Computed values

mTASK gives PbRb₂I₄ (C2/m) an effective mass of electrons of 0.65 m_e.
DFT (PBEsol) predicts that Ti4CoAu (P4/mmm) has an average volume per atom of 15 Å³/atom.
r2SCANh predicts that SrBa₂O₃ (Immm) (atomic ordering with Immm symmetry) has a calculated band gap Eg of 3.3 eV.
optB88-vdW gives GaNi₂Y (P6₃/mmc) an average DOS within approximately ±0.2 eV of the Fermi level of 0.558 states/eV per atom.
r2SCAN+D4 gives CS₁₄ (R3̄m) (pressure: 6 GPa) a hole effective mass mh* harmonically averaged over directions of 1.633 m_e.
DFT-LDA gives Nb₃V₃Ge₂Si (P6̄2m) a magnetic moment per atom of 0.1 μB/atom.
rev-vdW-DF2 gives ordered Sn₀.₆₂₅Ge₀.₃₇₅O (P4mm) (biaxially strained by +1.5% in the (001) plane, cell otherwise fixed) a hole effective mass mh* harmonically averaged over directions of 2.265 m_e, an energy difference ΔE with respect to the unstrained lattice of 3.704 meV per atom and an average in-plane stress (tensile positive) of 2.612 GPa.
DFT (PBEsol) predicts that Nb₂Se₅ (C2/m) has an average DOS within approximately ±0.4 eV of the Fermi level of 0.431 states/eV per atom.
DFT (PBEsol) gives NiTi (P31m) (+1% uniaxial strain along [0001]) a magnetic moment per atom of 0.0 μB/atom.
HSE03 predicts that Pb₂NiBa (Cmcm) (under uniaxial strain of -1% in the [100] direction) has a calculated band gap Eg of 0.0 eV.
WC gives Ir4Mn (C2/m) a magnetic moment per atom of 0.0 μB/atom.
MS0 gives Zn₂BeMg₂Te₅ (I4̄m2) (under uniaxial strain of -2.4% in the [110] direction) an average volume per atom of 29 Å³/atom.
DFT (PBEsol) predicts that CuRb₂Po₂ (Ibam) (biaxially strained by +1.5% in the (001) plane, cell otherwise fixed) has an average DOS within approximately ±0.2 eV of the Fermi level of 0.869 states/eV per atom, an energy difference ΔE with respect to the unstrained lattice of 1.822 meV per atom and an average in-plane stress (tensile positive) of 0.521 GPa.
HSE06 hybrid DFT gives Al2B2NAs3 (Amm2) an average DOS within approximately ±0.2 eV of the Fermi level of 0.093 states/eV per atom.
PBEsol+SOC gives beta1-potassium hexafluorouranate(IV) a largest atomic spin magnetic moment of 1.565 Bohr magnetons and a maximum on-site orbital magnetic moment (absolute value) of 2.902 Bohr magnetons.
DFT (PBEsol) predicts that PbCdF4 (P4/mmm) (at 20 GPa) has a hole effective mass mh* harmonically averaged over directions of 2.011 m_e.